Calculated properties

We ran r2SCAN meta-GGA on the W₂Pt₂C(011̄3) surface (P3̄m1) and found that its work function is 4.5 eV.
When KY₂InSe₄ (P2/m) is calculated with HSE06 hybrid DFT, the calculated energy gap is 1.4 eV.